Within r2SCAN+rVV10 on rescaled r2SCAN geometries, the V_W–S complex in tungsten carbide WC (No. 187) (remark: not checked against measurements) is found to have a log₁₀ c$_{v}$ for 50% S trapping at 100 °C (c$_{v}$ in vacancies per host atom) of -77.2, a log₁₀ c$_{v}$ for 50% S trapping at 400 °C (c$_{v}$ in vacancies per host atom) of -43.1 and a log₁₀ c$_{v}$ for 50% S trapping at 800 °C (c$_{v}$ in vacancies per host atom) of -27.2.